crystal; symmetry; case; method; remark; result
Ru atom inserted into amorphous Y2Si2O7; -; averaged over the lowest-energy site in each cell; r2SCAN+rVV10 on r2SCAN geometries; "not checked against measurements; a learned potential made the glass"; (+4/+3) charge transition level above the VBM 0.92 eV
further B atom added to Rh(211) with an existing B coverage of 11.2 atoms nm⁻²; -; simulation cell of 1.78 nm² in the surface plane; r2SCAN+rVV10//rev-vdW-DF2; "the same calculation in rev-vdW-DF2 missed its lab check on clean surfaces; the slab's lower magnetic state isn't used; the clean surface's cell may differ in width"; change in E_ads with respect to the pristine surface (positive = less strongly bound) 1.00 eV
bare Ni(111); -; ordered monolayer of the sulfonic acid C4H10O3S (R-SO3H → RSO3* + ½ H2, R = butyl), 3.85 molecules per nm², 1 per cell; optB88-vdW on rev-vdW-DF2 geometries; not checked against measurements; SAM formation energy per molecule vs the unfunctionalized surface and gas-phase precursor (negative if exothermic) -1.55 eV
a-SiO2 with free OH (reconstructed) + 5.5 HF nm⁻²; -; recoil ejection of OSiF2(OH) from the surface, individual trajectory after a 14.4 eV surface-normal kick toward the vacuum on OSiF2(OH) as a whole, linked to the slab by 1 O–Si bond, its O located 2.54 Å below the uppermost atom, 1.45 nm² cell at 0 K; r2SCAN molecular dynamics; a learned potential made the glass; "OSiF2(OH) center-of-mass kinetic energy along the surface normal at 134.36 fs 1.24 eV; OSiF2(OH) center-of-mass kinetic energy along the surface normal at 166.43 fs 1.07 eV; OSiF2(OH) center-of-mass kinetic energy along the surface normal at 203.07 fs 0.97 eV"
beta-Ga2O3; -; Re_Ga defect, charge +1, spin 3/2, on the Ga site with 6 O at a mean 2.00 Å, about Cs symmetry, nucleus: Ga with 4 O at 1.82 to 1.85 Å, 3.39 Å from the atom with the most spin, mean of 2 alike; hybrid DFT (HSE06); -; "e²qQ/h for ⁶⁹Ga -20.7 MHz; asymmetry parameter of the electric-field-gradient (EFG) tensor 0.75; Voronoi spin population of the atom 0.005 electrons; s-projected spin magnetization within the atom's PAW sphere 0.002 electrons; PAW-sphere p spin population of the atom 0.003 electrons; Nd↑ − Nd↓ in the atom's PAW sphere 0.002 electrons"
P42/nmc-phase HfO2 whose cation sites are 18.8% Ho and whose O sites are 4.69% vacant, the vacancies compensating the dopant; -; σ = 0, single SQS configuration, Hf26Ho6O61; r2SCAN+rVV10; "not checked against measurements; the tetragonal cell is distorted, and is tetragonal only on average; nearer to cubic than to tetragonal"; "short lattice constant of the pseudocubic cell 5.106 Å; bpc (apc ≤ bpc ≤ cpc) 5.115 Å; max(apc, bpc, cpc) 5.138 Å"
(111) face of β-PbF2; -; ligand transfer F* + SiHCl(CH3)2 → Cl* + SiHF(CH3)2, which hands Cl to a top Pb atom (originally bonded to 7 F), lateral cell area of 1.35 nm²; rev-vdW-DF2//r2SCAN+rVV10; r2SCAN+rVV10 missed its lab check on barriers; "activation energy from the adsorbed state 0.48 eV; transition state energy with respect to the separated reactants 0.11 eV"
fluorinated α-Al2O3(0001) with 15.3 F/nm²; -; reaction Al(CH3COO)2* + F* → Al vacancy + AlF(CH3COO)2(g) at a top Al atom (originally bonded to 3 O and 3 F), lateral cell area of 1.37 nm²; RPBE//r2SCAN+rVV10; not checked against measurements; desorption energy of the etching product 0.16 eV
Cu; Fm-3m, no. 225; Zn solute atom at the (111) surface, substitutional Zn on a first-layer Cu site at the base of the {100}-microfaceted (A) step of unreconstructed (557), terrace width 12.4 Å, Zn spacing 7.6 Å along the step; DFT (PBEsol); converged only to about 0.04 eV; work function change relative to the clean surface 0.03 eV
amorphous phase of In-Ga-Zn-O with 1:2:1 cation stoichiometry; -; "O atom (bonded to 3 Ga; 2.83 Å from the defect) at an O vacancy holding one H (charge -1; as H on metal; the missing O was bonded to 1 In and 2 Ga; nearest metals Ga at 1.7 Å, Ga at 2.1 Å, Ga at 2.5 Å, In at 3.2 Å and In at 3.4 Å)"; DFT (r2SCAN); "such values missed their lab check; a learned potential made the glass; metals trap two of the electrons, and in HSE06 such forms are almost never as stable as charge +1; includes a lasting rearrangement of the glass; the sign means little, as η is near 1"; "¹⁷O C_Q -3.07 MHz; EFG tensor asymmetry 1"
tetragonal SrTiO3(001) with a TiO2 top layer, originally bare, after O-to-Cl substitution of 7.4 O per nm² at 2 Cl per replaced O; -; lateral cell area of 1.21 nm²; r2SCAN+rVV10; a rebuilt layer, which a real surface needn't reach; "valence band maximum of the slab's upper half relative to vacuum -7.34 eV; conduction band edge of the slab's upper half on the absolute (vacuum) scale -4.96 eV"
H at an interstitial site in amorphous In-Sn-Zn oxide (In:Sn:Zn = 3:1:2 at. ratio); -; N = 145 atoms, sample 6, EF − E_CBM = 0, with respect to ½H2; hybrid DFT (HSE06); "a learned potential made the glass; the activation energy is too high, to judge by measurements on In-Ga-Zn oxides"; ΔEf(min) + ΔEm(long-range) for charge state +1 -0.02 eV